DFT results

1. amorphous indium gallium zinc oxide with an atomic ratio of In:Ga:Zn = 4:2:3, O atom (bonded to 2 In and 1 Ga; 3.71 Å from the defect) at an O vacancy (charge +2; the missing O was bonded to 2 In and 2 Zn; nearest metals Zn at 2.3 Å, In at 2.5 Å, Zn at 2.6 Å, In at 3.1 Å and In at 3.3 Å): HSE06 on r2SCAN geometries (remark: such values missed their lab check; a learned potential made the glass; the sign means little, as η is near 1) ¹⁷O NMR quadrupolar coupling parameter C_Q -3.47 MHz
2. amorphous InGaZnO$_{4}$, O atom (bonded to 1 In, 1 Ga and 2 Zn; 3.21 Å from the defect) at interstitial H (charge +1; as a hydroxyl; nearest metals Ga at 2.4 Å, Ga at 2.5 Å, Zn at 2.7 Å, Ga at 3.0 Å and Ga at 3.1 Å): LAK on r2SCAN geometries (remark: such values missed their lab check; a learned potential made the glass) ¹⁷O NMR quadrupolar coupling parameter C_Q -2.94 MHz
3. amorphous indium gallium zinc oxide with an atomic ratio of In:Ga:Zn = 1:3:6, O atom (bonded to 1 In, 1 Ga and 2 Zn; 3.11 Å from the defect) at an O vacancy (charge 0; the missing O was bonded to 2 Ga and 1 Zn; nearest metals Ga at 1.3 Å, Ga at 1.3 Å, Zn at 3.0 Å, Zn at 3.0 Å and Zn at 3.5 Å): r2SCAN (remark: such values missed their lab check; a learned potential made the glass; includes a lasting rearrangement of the glass) ¹⁷O NMR quadrupolar coupling parameter C_Q -2.69 MHz, electric field gradient asymmetry parameter 0.53
4. amorphous In2O3, O atom (bonded to 4 In; to 3 In without the defect; 3.71 Å from the defect) at interstitial H (charge -1; as a hydroxyl; nearest metals In at 2.6 Å, In at 2.7 Å, In at 3.0 Å, In at 3.2 Å and In at 3.2 Å): HSE06 on r2SCAN geometries (remark: such values missed their lab check; a learned potential made the glass; it may ionize in a larger cell; metals trap two of the electrons, and in HSE06 such forms are almost never as stable as charge +1; includes a lasting rearrangement of the glass) ¹⁷O NMR quadrupolar coupling parameter C_Q 2.74 MHz
5. amorphous In-Ga-Zn oxide (In:Ga:Zn = 10:1:1), O atom (bonded to 3 In; to 3 In and 1 Ga without the defect; 2.30 Å from the defect) at interstitial H (charge -1; as a hydroxyl; nearest metals In at 2.6 Å, Ga at 2.7 Å, In at 2.7 Å, In at 2.7 Å and In at 2.8 Å): r2SCAN (remark: such values missed their lab check; a learned potential made the glass; it may ionize in a larger cell; metals trap two of the electrons, and in HSE06 such forms are almost never as stable as charge +1) ¹⁷O NMR quadrupolar coupling parameter C_Q 4.39 MHz, electric field gradient asymmetry parameter 0.46
6. amorphous In-Zn-O with In:Zn = 1:3, O atom (bonded to 2 In and 2 Zn; 3.56 Å from the defect) at an O vacancy (charge 0; the missing O was bonded to 1 In and 3 Zn; nearest metals Zn at 1.7 Å, Zn at 1.8 Å, In at 2.0 Å, Zn at 2.4 Å and In at 3.3 Å): LAK on r2SCAN geometries (remark: such values missed their lab check; a learned potential made the glass) ¹⁷O NMR quadrupolar coupling parameter C_Q -1.02 MHz
7. amorphous indium gallium zinc oxide with an atomic ratio of In:Ga:Zn = 1:4:1, O atom (bonded to 1 In and 2 Ga; 3.12 Å from the defect) at interstitial H (charge +1; as a hydroxyl; nearest metals Ga at 2.5 Å, Zn at 2.5 Å, In at 3.0 Å, Ga at 3.4 Å and In at 3.4 Å): r2SCAN (remark: such values missed their lab check; a learned potential made the glass) ¹⁷O NMR quadrupolar coupling parameter C_Q 5.41 MHz, electric field gradient asymmetry parameter 0.51
8. amorphous In-Ga-Zn oxide (In:Ga:Zn = 1:3:2), O atom (bonded to 1 In, 1 Ga and 2 Zn at 1.86 to 2.32 Å), defect-free, quenched sample 7: LAK on r2SCAN geometries (remark: such values missed their lab check; a learned potential made the glass) ¹⁷O NMR quadrupolar coupling parameter C_Q -2.05 MHz
9. amorphous indium gallium zinc oxide with an atomic ratio of In:Ga:Zn = 2:2:1, O atom (bonded to 2 Ga and 1 Zn; 3.76 Å from the defect) at interstitial H (charge +1; as a hydroxyl; nearest metals Ga at 2.3 Å, Zn at 2.5 Å, Zn at 2.9 Å, In at 3.0 Å and In at 3.1 Å): HSE06 on r2SCAN geometries (remark: such values missed their lab check; a learned potential made the glass) ¹⁷O NMR quadrupolar coupling parameter C_Q 5.25 MHz
10. amorphous indium gallium zinc oxide with an atomic ratio of In:Ga:Zn = 2:1:3, O atom (bonded to 1 In, 1 Ga and 2 Zn at 1.87 to 2.18 Å), pristine structure from quench run 1: r2SCAN with semicore states (remark: such values missed their lab check; a learned potential made the glass) ¹⁷O NMR quadrupolar coupling parameter C_Q 2.04 MHz
11. amorphous Ga$_{2}$O$_{3}$, O atom (bonded to 3 Ga; 2.40 Å from the defect) (the lower in coupling of 2 such) at an O vacancy holding two H (charge 0; as two H on metals; the missing O was bonded to 4 Ga; nearest metals Ga at 1.8 Å, Ga at 2.1 Å, Ga at 2.2 Å, Ga at 2.3 Å and Ga at 3.2 Å): HSE06 on r2SCAN geometries (remark: such values missed their lab check; a learned potential made the glass) ¹⁷O NMR quadrupolar coupling parameter C_Q -4.82 MHz
12. amorphous indium gallium zinc oxide with an atomic ratio of In:Ga:Zn = 5:1:3, O atom (bonded to 2 In and 2 Zn; 2.58 Å from the defect) at interstitial H (charge -1; as H on metal; nearest metals Zn at 1.6 Å, Zn at 1.7 Å, Zn at 2.9 Å, In at 2.9 Å and Ga at 3.0 Å): HSE06 on r2SCAN geometries (remark: such values missed their lab check; a learned potential made the glass; usually not the lowest form at this charge) ¹⁷O NMR quadrupolar coupling parameter C_Q -1.95 MHz
13. amorphous indium gallium zinc oxide with an atomic ratio of In:Ga:Zn = 2:1:2, O atom (bonded to 2 In and 1 Zn; 3.75 Å from the defect) at an O vacancy holding two H (charge +2; as one H on metal and a hydroxyl; the missing O was bonded to 2 In, 1 Ga and 1 Zn; nearest metals Zn at 1.9 Å, In at 2.2 Å, Ga at 2.4 Å, In at 2.6 Å and Zn at 3.2 Å): HSE06 on r2SCAN geometries (remark: such values missed their lab check; a learned potential made the glass) ¹⁷O NMR quadrupolar coupling parameter C_Q 5.30 MHz
14. amorphous In-Ga-O with In:Ga = 1:1, O atom (bonded to 4 In; 2.99 Å from the defect) at an O vacancy holding one H (charge +1; as H on metal; the missing O was bonded to 3 In and 1 Ga; nearest metals Ga at 1.8 Å, In at 2.3 Å, In at 2.4 Å, Ga at 3.2 Å and In at 3.3 Å): HSE06 on r2SCAN geometries (remark: such values missed their lab check; a learned potential made the glass) ¹⁷O NMR quadrupolar coupling parameter C_Q 4.58 MHz
15. amorphous indium gallium zinc oxide with an atomic ratio of In:Ga:Zn = 2:1:1, O atom (bonded to 1 In, 1 Ga and 1 Zn; 3.13 Å from the defect) at an O vacancy holding one H (charge -1; as H on metal; the missing O was bonded to 3 In and 1 Zn; nearest metals Ga at 1.6 Å, In at 1.7 Å, In at 2.4 Å, Zn at 3.0 Å and In at 3.6 Å): LAK on r2SCAN geometries (remark: such values missed their lab check; a learned potential made the glass; metals trap two of the electrons, and in HSE06 such forms are almost never as stable as charge +1) ¹⁷O NMR quadrupolar coupling parameter C_Q 4.26 MHz
16. amorphous In-Ga-Zn oxide (In:Ga:Zn = 1:2:1), O atom (bonded to 2 In and 1 Ga at 1.86 to 2.13 Å) (the higher in coupling of 2 such), defect-free, quenched sample 4: r2SCAN (remark: such values missed their lab check; a learned potential made the glass) ¹⁷O NMR quadrupolar coupling parameter C_Q 6.67 MHz, electric field gradient asymmetry parameter 0.01
17. amorphous indium gallium zinc oxide with an atomic ratio of In:Ga:Zn = 3:1:1, O atom (bonded to 3 In; 3.21 Å from the defect) at interstitial H (charge -1; as H on metal; nearest metals In at 1.7 Å, In at 2.1 Å, In at 3.1 Å, In at 3.5 Å and Ga at 4.0 Å): r2SCAN (remark: such values missed their lab check; a learned potential made the glass; usually not the lowest form at this charge; includes a lasting rearrangement of the glass) ¹⁷O NMR quadrupolar coupling parameter C_Q 5.15 MHz, electric field gradient asymmetry parameter 0.48
18. amorphous Ga-Zn-O with Ga:Zn = 2:1, O atom (bonded to 2 Ga and 1 Zn at 1.82 to 2.06 Å), pristine structure from quench run 2: LAK on r2SCAN geometries (remark: such values missed their lab check; a learned potential made the glass) ¹⁷O NMR quadrupolar coupling parameter C_Q 5.06 MHz
19. amorphous In-Ga-O with In:Ga = 3:1, O atom (bonded to 2 In and 1 Ga; to 3 In and 1 Ga without the defect; 2.74 Å from the defect) at interstitial H (charge -1; as a hydroxyl; nearest metals Ga at 2.4 Å, Ga at 2.5 Å, In at 2.7 Å, Ga at 2.8 Å and In at 3.0 Å): HSE06 on r2SCAN geometries (remark: such values missed their lab check; a learned potential made the glass; it may ionize in a larger cell; metals trap two of the electrons, and in HSE06 such forms are almost never as stable as charge +1; includes a lasting rearrangement of the glass) ¹⁷O NMR quadrupolar coupling parameter C_Q -3.94 MHz
20. amorphous In-Zn-O with In:Zn = 1:1, O atom (bonded to 3 In and 1 Zn; 3.02 Å from the defect) at interstitial H (charge -1; as a hydroxyl; nearest metals In at 2.6 Å, In at 2.7 Å, In at 2.7 Å, Zn at 2.9 Å and Zn at 3.1 Å): r2SCAN (remark: such values missed their lab check; a learned potential made the glass; metals trap two of the electrons, and in HSE06 such forms are almost never as stable as charge +1; includes a lasting rearrangement of the glass) ¹⁷O NMR quadrupolar coupling parameter C_Q -1.92 MHz, electric field gradient asymmetry parameter 0.55
21. amorphous In-Ga-O with In:Ga = 2:1, O atom (bonded to 1 In and 2 Ga at 1.85 to 2.12 Å), pristine structure from quench run 1: r2SCAN (remark: such values missed their lab check; a learned potential made the glass) ¹⁷O NMR quadrupolar coupling parameter C_Q 6.02 MHz, electric field gradient asymmetry parameter 0.40
22. amorphous indium gallium zinc oxide with an atomic ratio of In:Ga:Zn = 3:1:2, O atom (bonded to 1 In, 1 Ga and 2 Zn at 1.84 to 2.48 Å), pristine structure from quench run 4: LAK on r2SCAN geometries (remark: such values missed their lab check; a learned potential made the glass) ¹⁷O NMR quadrupolar coupling parameter C_Q 3.97 MHz
23. amorphous In-Zn-O with In:Zn = 1:5, O atom (neighbours Zn at 1.86 Å (which has 3 O), Zn at 1.89 Å (3 O), Zn at 1.94 Å (5 O); 2.99 Å from the defect) at interstitial H (charge -1; as H on metal; nearest metals Zn at 1.6 Å, Zn at 1.9 Å, Zn at 2.4 Å, Zn at 2.4 Å and Zn at 2.9 Å): LAK on r2SCAN geometries (remark: such values missed their lab check; a learned potential made the glass; usually not the lowest form at this charge; the sign means little, as η is near 1) ¹⁷O NMR quadrupolar coupling parameter C_Q -3.20 MHz, electric field gradient asymmetry parameter 0.87
24. amorphous In-Ga-O with In:Ga = 1:5, O atom (bonded to 1 In and 2 Ga; 2.69 Å from the defect) at interstitial H (charge +1; as a hydroxyl; nearest metals Ga at 2.4 Å, Ga at 2.5 Å, In at 2.5 Å, Ga at 2.8 Å and Ga at 2.9 Å): LAK on r2SCAN geometries (remark: such values missed their lab check; a learned potential made the glass) ¹⁷O NMR quadrupolar coupling parameter C_Q 4.54 MHz
25. amorphous indium gallium zinc oxide with an atomic ratio of In:Ga:Zn = 1:1:4, O atom (bonded to 1 In, 1 Ga and 1 Zn at 1.82 to 2.21 Å), pristine structure from quench run 2: r2SCAN with semicore states (remark: such values missed their lab check; a learned potential made the glass) ¹⁷O NMR quadrupolar coupling parameter C_Q 5.27 MHz
26. amorphous Ga-Zn oxide (Ga:Zn = 1:1), O atom (bonded to 2 Ga and 1 Zn; 3.91 Å from the defect) at interstitial H (charge -1; as H on metal; nearest metals Ga at 1.6 Å, Ga at 2.2 Å, Ga at 3.0 Å, Zn at 3.1 Å and Zn at 3.3 Å): HSE06 on r2SCAN geometries (remark: such values missed their lab check; a learned potential made the glass; usually not the lowest form at this charge) ¹⁷O NMR quadrupolar coupling parameter C_Q 4.98 MHz